Computed values

Calculations on BiCu2La5 [I4/mcm, No. 140] with HSE06 yield a DOS within ~0.4 eV of EF of 0.888 states/eV per atom.
Calculations on a neutral S-on-Ni antisite in AgNiS4 [P2/c, No. 13] (24 atoms/cell) with GGA-PBEsol yield a DOS within ~0.4 eV of EF of 0.504 states/eV per atom.
Calculations on a Zr-for-Ta substitution (3-fold site) in AlTa3C2 MAX phase (1 out of 24) with HSE06 yield a DOS within ~0.4 eV of EF of 0.186 states/eV per atom.
Calculations on CaB2NbO6 [R-3, No. 148] with GGA-PBEsol yield a DOS within ~0.4 eV of EF of 0.677 states/eV per atom.
With r²SCAN, we obtain for a neutral Ru-site vacancy (14-fold site) in Ru3VSi2 [P4/mmm, No. 123] (24 atoms/cell) a DOS within ~0.4 eV of EF of 0.416 states/eV per atom, a near-EF spin polarization of 29.49 %, a total spin magnetic moment of the cell of 3.37 μ_B and a highest spin magnetic moment among all atomic sites of 0.914 μ_B.
With rev-vdW-DF2, we obtain for a Nb-for-Zr substitution in Mo4ZrY [F-43m, No. 216] (1 out of 4) a DOS within ~0.4 eV of EF of 0.831 states/eV per atom.
Calculations on AuNiPd2 [P4/mmm, No. 123] with r2SCAN-L yield a DOS within ~0.4 eV of EF of 0.903 states/eV per atom and a highest spin magnetic moment among all atomic sites of 0.897 μ_B.
Calculations on Cl substituting for Te in PdTe2 [P-3m1] (1 in 36) with HISS yield a DOS within ~0.4 eV of EF of 0.364 states/eV per atom.
Calculations on TiRhCo2 [P4/mmm] with OFR2 yield a DOS within ~0.4 eV of EF of 1.236 states/eV per atom.
With r²SCAN, we obtain for a neutral Hf-site vacancy (4-fold site) in Ga2IrHf5 [Fmmm, No. 69] (32 atoms/cell) a DOS within ~0.4 eV of EF of 0.922 states/eV per atom.
With GGA-PBEsol, we obtain for a neutral Ga-site vacancy in Ga2AuSe4 [P-42m, No. 111] (28 atoms/cell) a DOS within ~0.4 eV of EF of 0.372 states/eV per atom.
Calculations on Ca4Mg [Cc] with SOGGA yield a DOS within ~0.4 eV of EF of 1.173 states/eV per atom.
Calculations on a neutral Ta-site vacancy (next to 4 Mo and 4 Ta) in Mo2WTa2 [Fmm2, No. 42] (35 atoms/cell) with r2SCAN+SOC yield a DOS within ~0.4 eV of EF of 0.648 states/eV per atom.
Calculations on AuTi4N3 [P6_3/mmc, No. 194] with LDA yield a DOS within ~0.4 eV of EF of 0.441 states/eV per atom.
Calculations on Al2LaSi2 [Fmmm, No. 69] with r²SCAN yield a DOS within ~0.4 eV of EF of 0.499 states/eV per atom.
With SG4, we obtain for Ta substituting for Mo in WMoSi2 [P4mm] (1 in 8) a DOS within ~0.4 eV of EF of 0.324 states/eV per atom.
Calculations on Cu2WNbTi2 [P4mm, No. 99] with r²SCAN yield a DOS within ~0.4 eV of EF of 0.727 states/eV per atom, a G_Hill of 53.64 GPa, a Hill-averaged Young's modulus of 145.5 GPa, an alloy formation enthalpy from the P4/nmm parent compounds TiWCu and TiNbCu of 6.589 meV atom⁻¹, a ν (Hill average) of 0.356 and a polycrystalline longitudinal elastic wave velocity vl of 5.107 km/s.
With TASK, we obtain for CoIrHfSc [F-43m, No. 216] a DOS within ~0.4 eV of EF of 0.280 states/eV per atom, a near-EF spin polarization of 64.96 % and a highest spin magnetic moment among all atomic sites of 1.509 μ_B.
With rev-vdW-DF2, we obtain for Co9Se8 [I4/mmm] a DOS within ~0.4 eV of EF of 0.538 states/eV per atom.
Calculations on a neutral Ba-site vacancy in Pt2BaSb2 [C2/m, No. 12] (40 atoms/cell) with HSE03 yield a DOS within ~0.4 eV of EF of 0.445 states/eV per atom.
Calculations on Mo3ZrHf2N6 [P-62m, No. 189] with HSE06 yield a DOS within ~0.4 eV of EF of 0.166 states/eV per atom.
With HSE06, we obtain for a Sb-for-Sn substitution (12-fold site) in Sn4Ti6Zr [C2/m, No. 12] (1 out of 12) a DOS within ~0.4 eV of EF of 0.696 states/eV per atom.
With r²SCAN, we obtain for Au substituting for Pt (4-fold site) in Y2Pt3ZnGa4 [C222] (1 in 9) a DOS within ~0.4 eV of EF of 0.464 states/eV per atom.
With AM05, we obtain for a Mg-for-In substitution (site 1 of 5) in In7AgBa2 [C222, No. 21] (1 out of 21) a DOS within ~0.4 eV of EF of 0.396 states/eV per atom.